Calculated properties

compound  symmetry  functional  result
Ag2SeCl6  R-3, no. 148  HSE  calculated direct band gap 3.26 eV
LiAg5I6  P3m1, no. 156  r2SCAN+rVV10  density ρ 5.65 g/cm³; E_compound − E_competing phases 12 meV atom⁻¹; cohesive energy 2.62 eV atom⁻¹
GaSbCl6  Cc, no. 9  r2SCAN+rVV10  density ρ 2.54 g/cm³; E_compound − E_competing phases 58 meV atom⁻¹; cohesive energy 2.89 eV atom⁻¹
YNi6Sn6  P6/mmm, no. 191  r²SCAN  E_form -0.25 eV atom⁻¹
Y2Pt6Cu11  R-3m, no. 166  r²SCAN  net magnetic moment μ 0.00 μB per atom
PbSbF9  C2/c, no. 15  r²SCAN  E_form -2.23 eV atom⁻¹
LiV2S4  Pnnm, no. 58  r²SCAN  volume per atom 16.6 A^3/atom
FeRuAl2  I4/mmm, no. 139  r²SCAN  E_form -0.47 eV atom⁻¹
Ba2OsN4  C2/m  GGA-PBE  calculated direct band gap 1.99 eV
Zr3B4H3  R-3m, no. 166  GGA-PBE  E_form -0.69 eV atom⁻¹
NbVCl6  R-3, no. 148  r2SCAN+U  maximum atomic magnetic moment μ_max 2.45 μB; volume magnetization μ_0M 0.00 T
AgBiO2  C2/c, no. 15  HSE  net magnetic moment μ 0.00 μB per atom
CsTaCl6  C2/c, no. 15  r²SCAN  electronic part of the relative permittivity at the r²SCAN level 3.12
AgI  F-43m, no. 216  r²SCAN  net magnetic moment μ 0.00 μB per atom
Rb2TlAgS2  C2, no. 5  r²SCAN  net magnetic moment μ 0.00 μB per atom
Cs4Ag2Te3  Cmcm, no. 63  r²SCAN  density ρ 4.61 g/cm³; E_compound − E_competing phases 82 meV atom⁻¹; cohesive energy 2.53 eV atom⁻¹